InNaRb$_{2}$I$_{2}$Cl$_{2}$ (space group P2/m) by r2SCAN => highest zone-centre vibration of the computed cell 163.0 cm⁻¹
BSb (space group P63mc) by r2SCAN => highest zone-centre vibration of the computed cell 619.2 cm⁻¹
AlGa$_{2}$AsSe$_{2}$S (space group Cm) by HSE06 => highest zone-centre vibration of the computed cell 500.7 cm⁻¹, energy of mixing from Ga2AlAsSe3 and Ga2AlAsS3 in the Cm structure -8.712 meV/atom
CsKNaH2F (space group I4mm) by PBEsol => highest zone-centre vibration of the computed cell 939.5 cm⁻¹